1. NaSi2N3 (#36), (110) slab: r2SCAN meta-GGA E_vac − E_VBM 4.54 eV